Crystal  System  Theory  Remark  Result
decomposition of chemisorbed or physisorbed AlF<sub>2</sub>I to surface-bound AlFI and F on Al/Co-terminated CoAl(110)  -  optB88-vdW//rev-vdW-DF2  this method puts whole depositions too far uphill; a pose with a barely broken bond is lower; a bond is so stretched that an adsorbate may be little more than its pieces  reaction energy relative to isolated adsorbed species, without coadsorbate interactions -0.19 eV
OH/H<sub>2</sub>O-terminated AlN(0001) (3:1 ratio, one ligand on every top Al)  etch step *Al + *OH + HF(g) → *Al-F + H2O(g) (HF turning OH into H2O), 1.00 nm² slab cell  ωB97M-V//r2SCAN+rVV10  not checked against measurements; the polar slab has an unscreened field; the surface is metastable, as it has a lower form  overall reaction energy, separated reactants to separated products -0.50 eV; energy of the adsorbed products relative to the separated reactants, before desorption -0.71 eV; energy change on desorption of the gaseous product 0.21 eV
the reaction Hf(N(CH3)2)2(NH)* + H* → Hf(N(CH3)2)(NH)* + HN(CH3)2* on Hf/N-terminated HfN(100)  -  RPBE//rev-vdW-DF2  this method puts whole depositions too far uphill; the program warned about an electronic state  reaction energy relative to isolated adsorbed species, without coadsorbate interactions 0.80 eV
bare Ru(0001) surface  reaction Ru(PhEt)(Et-chd) → Ru(PhEt)* + Et-chd* (Ru(PhEt)(Et-chd) = (1-ethyl-1,4-cyclohexadiene)(ethylbenzene)ruthenium) at a full inhibitor layer of ethanol (bound by EtOH → C2H5O* + ½ H2; 5.7 per nm²), less one molecule per cell,, in-plane cell area 1.57 nm²  optB88-vdW//r2SCAN+rVV10  not checked against measurements; the inhibitors move aside, over an unknown barrier  ΔE, separated reactants → adsorbed products 0.50 eV
RhCl(PF3)2* + AlCl3* → Rh(PF3)2* + AlCl4* on RhAl(110) (Al/Rh termination)  -  r2SCAN+rVV10//rev-vdW-DF2  this method puts whole depositions too far uphill  reaction energy relative to isolated adsorbed species, without coadsorbate interactions -0.48 eV
formation of Ti(N(CH<sub>3</sub>)<sub>2</sub>)2Cl* and Al(C<sub>2</sub>H<sub>5</sub>)<sub>2</sub>Cl* from Ti(N(CH<sub>3</sub>)<sub>2</sub>)2Cl<sub>2</sub>* and Al(C<sub>2</sub>H<sub>5</sub>)<sub>2</sub>* on the Al termination of Al<sub>3</sub>Ti(110)  -  RPBE//rev-vdW-DF2  this method puts whole depositions too far uphill  reaction energy relative to isolated adsorbed species, without coadsorbate interactions -0.07 eV
otherwise clean Si(001)-2×1  reaction I* + H* → HI(g) (recombinative desorption) at the two atoms of one dimer (Ge-I and Ge-H), 2.36 nm² cell  r2SCAN+rVV10  not checked against measurements  reaction energy ΔE<sub>r</sub> to the isolated products 2.31 eV; reaction energy with products still adsorbed 1.73 eV; ΔE<sub>des</sub> of the gaseous product 0.57 eV
B atom transfer from adsorbed BBB to the Si-terminated NbSi<sub>2</sub>(10-12) surface, leaving B2*  -  RPBE//rev-vdW-DF2  not checked against measurements; the surface itself rearranges  reaction energy relative to isolated adsorbed species, without coadsorbate interactions -0.05 eV
reaction Sc(N(CH3)2)3* → Sc(N(CH3)2)2* + N(CH3)2* on Al/Sc-terminated Al3Sc(111)  -  RPBE//rev-vdW-DF2  this method puts whole depositions too far uphill  reaction energy relative to isolated adsorbed species, without coadsorbate interactions 0.24 eV
the reaction N2H4* → NH2NH* + H* on Mo(110) precovered with 6.2 Br per nm²  1.12 nm² cell  RPBE//rev-vdW-DF2  not checked against measurements  reaction energy relative to isolated adsorbed species, without coadsorbate interactions -0.89 eV
reaction Cu(iPr-amd)* + H* → Cu* + HiPr-amd* on Cu(111)  HiPr-amd: N,N'-diisopropylacetamidine, iPr-amd: N,N'-diisopropylacetamidinate  RPBE//rev-vdW-DF2  this method puts whole depositions too far uphill  reaction energy relative to isolated adsorbed species, without coadsorbate interactions -0.19 eV
SiBr<sub>2</sub>I* decomposition to SiBrI* + Br* on the Si termination of C49-TiSi<sub>2</sub>(021) in the a < c < b cell setting  -  RPBE//rev-vdW-DF2  not checked against measurements; the surface itself rearranges; a bond is so stretched that an adsorbate may be little more than its pieces  reaction energy relative to isolated adsorbed species, without coadsorbate interactions -0.71 eV